Simulation summary

pristine monoclinic HfO₂(-111), one impact of a neutral 25 eV Cl atom, incident along the normal, aimed at a point 0.1 Å from the highest Hf atom, on a line that passes 1.69 Å from O at the top and 0.10 Å from Hf 0.9 Å below the top, slab at 0 K, depths below the host's highest atom, negative above it / r2SCAN molecular dynamics (remark: the total energy wasn't well conserved; one trajectory, not a mean) / potential energy change at 515.3 fs 4.56 eV
α-cristobalite SiO₂(101) slab bearing 4.9 single silanols (≡Si-OH) per square nanometer of surface, band of the symmetric Mo-Cl stretch of Cl bonded to Mo (one mode per cell) at the reacting site before the step O-MoCl4* + H2S → O-MoCl3(SH)* + HCl (earlier: MoCl5 binds at O-H and loses Cl as HCl), 1.6 nm² cell / DFT (PBEsol) (remark: such values missed their lab check in r2SCAN+rVV10) / wave number (harmonic) 403 cm⁻¹